| crystal | method | energy from the start [eV] |
|---|---|---|
| Si: silicon with 2 C and 1 O added, and 2 Si removed, structure 2c3c21 | PBEsol | -0.55 |
| GaN: GaN with 3 F added and 1 Ga removed, in charge state +1, structure e987ab | r2SCAN | -0.52 |